Computed values

rev-vdW-DF2 run on Ga5Al3TeSe7 (P3m1, trigonal), under 3 GPa (remark: doubtful: the gap is so narrow that the bands may be inverted) finished: CBM effective mass = 0.38 m_e
PBEsol+DMFT run on FePt3Pd12 (P4/mmm, tetragonal) finished: maximum PM-phase persistent d-shell moment = 3.111 Bohr magnetons, largest instantaneous d-electron local moment = 3.216 Bohr magnetons
DFT-PBEsol run on Ba4SbTe2I (F222, orthorhombic) (remark: doubtful: it relaxed to a cell whose proportions differ from the given one's by over 8%) finished: cell volume per atom = 42.2 Å3/atom
BEEF-vdW run on H8N2ClF (F-43m, cubic), under 7.5 GPa finished: cell volume per atom = 7.0 Å3/atom
DFT (r2SCAN) run on Sn3Ge7Si2 (Cm, monoclinic), biaxially strained by +2% in the (010) plane, cell otherwise fixed finished: electronic DOS in a window of about ±0.4 eV centered on the Fermi energy = 0.115 states/eV per atom, E_strained − E_unstrained = 9.577 meV/atom, mean in-plane stress (negative in compression) = 3.006 GPa
DFT (r2SCAN) run on GaAl4N2P3 (R3m) finished: cell volume per atom = 16.3 Å3/atom
r2SCAN0 run on LaYSn2Sb2O12 (P31m, trigonal), biaxially strained by +2.25% in the (0001) plane, cell otherwise fixed finished: calculated bandgap energy = 4.29 eV
DFT (r2SCAN) run on Zn4TeSSe2 (Cm, monoclinic), -2.4% axial strain in the [010] direction finished: E_strained − E_unstrained = 3.679 meV/atom, tension-positive uniaxial stress = -2.054 GPa
Hartree-Fock run on HP2-silicon(IV) sulfide finished: calculated direct band gap = 10.36 eV
PBEsol+DMFT run on Sc5Mn4Pd (P4/mmm, tetragonal) finished: maximum PM-phase persistent d-shell moment = 3.274 Bohr magnetons, largest instantaneous d-electron local moment = 3.465 Bohr magnetons
SevenNet-0 (machine-learned potential) run on Gd4SnPTe2 (P2/m, monoclinic) finished: modulus of rigidity (Hill average) = 27.13 GPa, E_Hill = 71.12 GPa, ν_VRH = 0.311, polycrystalline longitudinal sound velocity = 3.660 km s⁻¹, transverse elastic wave velocity in the polycrystal = 1.917 km s⁻¹, Θ_D (elastic) = 207.6 K
r2SCAN+D3(BJ) run on C16H10ZnN4O2 (P-1, triclinic) (remark: doubtful) finished: CBM effective mass = 6.23 m_e